Simulation summary

Formula; System; Theory; Remark; Reverse barrier (from the adsorbed products) [eV]
Ge(110) with a monolayer of H (one on each outermost Ge atom); etch step (*Ge)(*GeH)2GeH + HCl(g) → (*Ge)(*GeH)2GeCl + H2(g) (HCl replacing H), 1.36 nm² cell; HSE06-D3(BJ)//r2SCAN+rVV10 with a CCSD(T) cluster correction; "r2SCAN+rVV10 missed its lab check on barriers; a state may be no true minimum"; 2.20